Simulation summary

Within r²SCAN, CuNi3Ge (Cmcm, #63) is found to have an absorption of a small sphere in water (400 to 700 nm) of 20 μm²/μm³ and an absorption of a small sphere in water (700 to 1350 nm) of 5.6 μm²/μm³. Au2Ba4N (P21/m, #11) was studied in r²SCAN, where its electrons per atom (filled shells, Ba 5p) equals 6.0, its band centre from the Fermi level (filled shells, Ba 5p) equals -13.91 eV, its electrons per atom (filled shells, Au 5d) equals 9.9, its band centre from the Fermi level (filled shells, Au 5d) equals -4.41 eV, its electrons per atom (filled shells, N 2p) equals 4.6 and its band centre from the Fermi level (filled shells, N 2p) equals -1.85 eV. Co5Y12Te (Immm, #71) was studied in r²SCAN, where its field gradient Vzz (Te) equals 0.42 ×10²¹ V/m² and its field gradient's asymmetry (Te) equals 0.25. Sc8AsTe4Se3 (R-3m, #166) was studied in r²SCAN, where its permittivity at 633 nm (ε1) equals 0.20 and its permittivity at 633 nm (ε2) equals 6.5. Within r²SCAN, LaPt3Ga6 (P21/m) is found to have a plasma frequency of 4.01 eV, a rms Fermi velocity of 5.84 ×10⁵ m/s, a resistivity times mean free path of 19.1 ×10⁻¹⁶ Ω m², a lowest plasma frequency of 2.39 eV, a highest plasma frequency of 5.62 eV and a resistivity times mean free path along best axis of 10.0 ×10⁻¹⁶ Ω m². Nb6ZnTe8 (P-3, #147) was studied in r²SCAN, where its permittivity at 633 nm (ε1) equals 9.2 and its permittivity at 633 nm (ε2) equals 20. Nb2NpBa3O9 (P-3m1, #164) was studied in HSE06, where its theoretical band gap equals 0.00 eV. Ba5Os2O9Br2 (P63/mmc) was studied in r²SCAN, where its mean Bader charge (Ba) equals 1.60 e, its mean Bader charge (Os) equals 2.20 e, its mean Bader charge (O) equals -1.19 e and its mean Bader charge (Br) equals -0.82 e. Within r²SCAN, TcThRbN4 (P21/m, #11) is found to have an energy above hull of 35 meV/atom, a cohesive energy of 5.38 eV/atom, a density of 5.61 g/cm³ and a formation energy with spin-orbit coupling of -0.796 eV/atom. Within r²SCAN, WCaBa2N4 (Pmmn, #59) is found to have an electron density of states mass of 0.92 m_e, an effective density of conduction states at 300 K of 2.2e+19 per cm³, a distance to the next conduction band of 0.30 eV, a hole mass of 1.6 m_e, a hole density of states mass of 2.1 m_e and an effective density of valence states at 300 K of 7.7e+19 per cm³. Pd17La2 (R-3m, #166) was studied in r²SCAN, where its interband ε2 (0.5 eV) equals 83, its interband ε2 (0.75 eV) equals 63, its interband ε2 (1 eV) equals 44, its interband ε2 (1.25 eV) equals 33, its interband ε2 (1.5 eV) equals 27 and its interband ε2 (2 eV) equals 19. Within r2SCAN with spin–orbit coupling, BaYAgSeS2 (Cmcm) is found to have a valence spin splitting of 0.00 meV, a valence spin splitting coefficient α of 0.00 eV Å, a conduction spin splitting of 0.00 meV and a conduction spin splitting coefficient α of 0.00 eV Å. Within r2SCAN+rVV10, CuY4Te3 (Cmmm, #65) is found to have an elastic constant (C11) of 103 GPa, an elastic constant (C12) of 25.9 GPa, an elastic constant (C13) of 66.2 GPa, an elastic constant (C22) of 139 GPa, an elastic constant (C23) of 18.6 GPa and an elastic constant (C33) of 108 GPa. Within r²SCAN, LaBa2F6 (Immm, #71) is found to have an electrons outside the atoms per formula unit of 0.24. Bi2CaO5 (Pbca, #61) was studied in r²SCAN, where its elastic constant (C11) equals 162 GPa, its elastic constant (C12) equals 54.9 GPa, its elastic constant (C13) equals 55.0 GPa, its elastic constant (C22) equals 130 GPa, its elastic constant (C23) equals 60.2 GPa and its elastic constant (C33) equals 108 GPa. CoMnSi2 (P4/mmm, #123) was studied in r²SCAN, where its energy of formation equals -0.32 eV per atom. Within r²SCAN, Ac2O4 (C2/m, #12) is found to have a mean Bader basin volume (Ac) of 22.0 Å³ and a mean Bader basin volume (O) of 14.8 Å³. PuAg5Br12 (C2/m, #12) was studied in r2SCAN+rVV10, where its electrons per atom (filled shells, Ag 4d) equals 9.7, its band centre from the valence band top (filled shells, Ag 4d) equals -2.93 eV, its electrons per atom (filled shells, Pu 6d) equals 2.2, its electrons per atom (filled shells, Pu 5f) equals 5.0, its band centre from the valence band top (filled shells, Pu 5f) equals -1.64 eV and its electrons per atom (filled shells, Br 4p) equals 5.3. Within r²SCAN, BiSn2In5 (Pbam, #55) is found to have a reflectance (450 nm) of 76 %, a reflectance (550 nm) of 76 %, a reflectance (633 nm) of 75 % and a reflectance (650 nm) of 76 %. Within r²SCAN, CuPd2W (R3m, #160) is found to have a volume of 14.4 Å³ per atom. Fe3WSc2 (P63/mmc, #194) was studied in r²SCAN, where its electrons per atom (filled shells, Sc 3d) equals 1.9, its band centre from the Fermi level (filled shells, Sc 3d) equals -1.80 eV, its electrons per atom (filled shells, W 5d) equals 5.3, its band centre from the Fermi level (filled shells, W 5d) equals -2.28 eV, its electrons per atom (filled shells, Fe 3d) equals 6.8 and its band centre from the Fermi level (filled shells, Fe 3d) equals -2.37 eV. CrWTa2 (Fm-3m, #225) was studied in r²SCAN, where its mean Bader basin volume (Ta) equals 15.5 Å³, its mean Bader basin volume (W) equals 20.1 Å³ and its mean Bader basin volume (Cr) equals 12.9 Å³. Within r²SCAN, PtFe2Ge (P4/mmm, #123) is found to have a states at the Fermi level of 0.59 per eV per atom. Within r²SCAN, Ga2InPd8 (Immm, #71) is found to have a reflectance (450 nm) of 60 %, a reflectance (550 nm) of 63 %, a reflectance (633 nm) of 62 % and a reflectance (650 nm) of 61 %.